Calculated properties

We ran r²SCAN+rVV10 on rescaled PBEsol geometries on the solute Al on the (111) surface of Ir (Fm-3m) (unreconstructed, with the B step (close-packed, with a triangular microfacet), on the vicinal (332) surface with terraces 12.5 Å wide, one Al per 8.1 Å of step, relative to Al in place of a top-layer Ir atom in the terrace's middle) (remark: not checked against measurements) and found that its site energy (in place of a step-edge Ir atom) is -0.49 eV, its site energy (in place of a top-layer Ir atom at the step's foot) is 0.42 eV, its site energy (attached to the step as an adatom, with the extra Ir atom at the bulk's energy) is 0.00 eV and its site energy (as an adatom on the terrace, with the extra Ir atom at the bulk's energy) is 0.86 eV.
We ran PBEsol on rescaled r²SCAN geometries (VASP) on B interstitial at the (111) CTB in silver (Fm3̄m) (relative to its lowest site in the bulk) (remark: not checked against measurements) and found that its site energy (1.2 Å from the fault's middle, beside 6 Ag) is -0.072 eV.